Simulation summary

crystal	space group	system	method	result
(100) LaRu<sub>2</sub>Ge<sub>2</sub> surface	I4/mmm, no. 139	slab thickness = 6.4 Å	r²SCAN	mean NN distance 2.580 Å; film thickness measured between the outermost atomic centers 4.346 Å; shortest interatomic distance 2.379 Å
Mg3BN3	P63/mmc	Fe substituting for Mg (4-fold site), 1 in 18	r²SCAN	net μ<sub>spin</sub> per cell 4 μ_B; maximum local spin moment 3.415 μ_B